Computed values

rVV10 predicts that Zr3S2Se4 (space group P-3m1) (remark: without LO-TO splitting) has a highest Γ-point phonon frequency of 307 cm^-1.
PET-OMat-S (machine-learned potential) predicts that orthorhombic Zn₃TeS₂ (space group I2₁2₁2₁) has a mean atomic volume of 20.8 Å3/atom.
r²SCAN predicts that NaLuO2 (space group P63/mmc) (at 6 GPa) has a static dielectric constant κ of 12.1.
r²SCAN predicts that orthorhombic Sc₂Ga₂InN₅ (space group Immm) has a largest normal-mode wavenumber at the simulation cell's Brillouin-zone center of 678.0 cm^-1.
HISS gives orthorhombic WAlO₄ (space group Cmmm) (remark: without LO-TO splitting) a highest Γ-point phonon frequency of 933 cm^-1.
HSE06 predicts that rhombohedral HgSnS₂ (space group R3̄m) has an E_form of -0.21 eV atom⁻¹.
r²SCAN gives trigonal Cs₃H₂Br (space group P3̄m1) a mean atomic volume of 37.9 Å3/atom.
r²SCAN gives cubic BaMoO₃ a density of states N(E) averaged over approximately EF ± 0.2 eV of 0.382 states/eV per atom.